Calculated properties

Al₈Au₂PdZnY₄ (space group Cm, no. 8)
functional: DFT (PBEsol)
cell volume per atom: 19 Å³ per atom

Pd₂Ta(0 1 0) surface (space group Immm, no. 71), 9.6 Å film
functional: r2SCAN+SOC
remark: doubtful: it includes the strain energy of another functional's geometry
surface formation energy: 2.6 J/m²